Simulation summary

tetragonal PSn | r²SCAN | density ρ 5.55 g cm⁻³ | cohesive energy per atom 3.33 eV/atom | density of states at the Fermi level 0.24 per eV per atom; vs experiment: density 5.68 g/cm³ (GeP type, tetragonal, high-pressure phase quenched to ambient, powder X-ray diffraction)
FeMnO<sub>6</sub>Sr<sub>2</sub> [R-3m, #166] | r2SCAN+U | density ρ 5.49 g cm⁻³ | energy above the convex hull of competing phases 5 meV per atom | density of states at the Fermi level 0.08 per eV per atom
AuBa<sub>2</sub>Ge [Amm2, #38] | PBE | density ρ 6.61 g cm⁻³ | energy above the convex hull of competing phases 79 meV per atom | cohesive energy per atom 3.24 eV/atom | density of states at the Fermi level 0.74 per eV per atom
O<sub>2</sub>TeY<sub>2</sub> [P-3m1, #164] | r²SCAN | density ρ 5.89 g cm⁻³ | energy above the convex hull of competing phases 88 meV per atom | cohesive energy per atom 6.41 eV/atom